Formula & Symmetry & Case & Theory & Computed widest band gap in the vicinity of the Fermi level [eV] & Computed E_LUMO − E_HOMO [eV] \\
\hline
CdZnSeTe & R3m & neutral Te-on-Se antisite, 28-atom cell & HSE06@PBE & 1.459 & 1.459 \\
ordered Sn0.2Ge0.8Te & Cm & - & PBE & 0.432 & 0.432 \\